(010)-oriented NbW$_{2}$ surface (space group No. 69), 9.1 Å film by PBE => average DOS within approximately ±0.2 eV of the Fermi level 0.755 states/eV per atom
Hf$_{3}$SeS$_{5}$ (space group No. 157) by revPBE => hole eff. mass (directional harmonic avg.) 0.617 m₀
(11-20)-oriented 2H-CaGe$_{2}$ surface, 6.0 Å film by PBEsol => average DOS within approximately ±0.2 eV of the Fermi level 0.436 states/eV per atom
(11-20)-oriented ordered GaAs$_{0.5}$Sb$_{0.5}$ surface (space group No. 156), 6.3 Å film by r²SCAN => EA 4.53 eV
ordered Ba$_{0.5}$Sr$_{0.5}$TiO$_{3}$ (space group No. 38) by PBE => lattice parameter a 3.960 Å, lattice parameter b 7.925 Å, c lattice constant 8.226 Å
Li$_{2}$Sr (space group No. 227), La$_\text{Sr}$, 1 in 16 by PBEsol => average DOS within approximately ±0.4 eV of the Fermi level 0.833 states/eV per atom
Mg3CdHg2Zn2Te8 (space group C2) by PBEsol+D3(BJ) => hole eff. mass (directional harmonic avg.) 0.246 m₀, ΔH$_{mix}$ relative to Cd$_{2}$HgZnTe$_{4}$ (I-4) and Mg$_{2}$HgZnTe$_{4}$ (I-4) -0.111 meV/atom
Mo$_{3}$S$_{4}$SeTe (space group No. 8), 2D sheet, 3 layers by PBE+D3(BJ) => calculated band gap E$_{g}$ 0.55 eV